trisilylamine adsorbed on fluorinated monoclinic HfO2(-111), with 18.3 F per nm², not dissociated, surface concentration 0.76E14 cm-2 by r²SCAN+rVV10 (remark: the surface is metastable, as it has a lower form; a bond of the surface opens) → length of the shortest adsorbate-to-surface H-Hf bond 2.14 Å, maximum change in Si–H bond length upon adsorption 0.040 Å, maximum change in Si–N bond length upon adsorption -0.032 Å